Simulation summary

1. germanium dangling bond with two Si back-bonds and one Ge back-bond near the SiO2/Si0.25Ge0.75(001) interface, Si0.25Ge0.75 relaxed, 1.4 Å into the Si0.25Ge0.75 from interface 1, total charge 0, reaction: Ge• + HCl → Ge-Cl + H: HISS (remark: one path at one site in one model; the released atom ends up bonded, not free; not checked against measurements) energy of the initial state relative to the neutral dangling bond alone and HCl in the gas 0.71 eV, energy of the transition state relative to the neutral dangling bond alone and HCl in the gas 1.82 eV, energy of the final state relative to the neutral dangling bond alone and HCl in the gas 0.59 eV
2. a Ga dangling bond (backed by three As) near the interface of HfO2 on GaAs(110), 1.0 Å into the GaAs from interface 2, the lower (110) face of GaAs against HfO2, total charge 0, reaction: Ga• + HCl → Ga-Cl + H: r2SCAN meta-GGA (remark: one path at one site in one model; the released atom ends up bonded, not free; not checked against measurements) energy of the initial state relative to the neutral dangling bond alone and HCl in the gas 1.03 eV, energy of the transition state relative to the neutral dangling bond alone and HCl in the gas 1.21 eV, energy of the final state relative to the neutral dangling bond alone and HCl in the gas -0.04 eV
3. dangling bond of O3≡Si• type near the SiO2/Si0.75Ge0.25(110) interface (Si0.75Ge0.25 strained to Si), 4.3 Å into the amorphous SiO2 from interface 2, total charge 0, reaction: Si• + HCl → Si-Cl + H: HISS (remark: one path at one site in one model; an end point may not be fully relaxed; not checked against measurements) energy of the initial state relative to the neutral dangling bond alone and HCl in the gas 0.72 eV, energy of the final state relative to the neutral dangling bond alone and HCl in the gas -0.23 eV, reaction energy from separated reactants to separated products -0.28 eV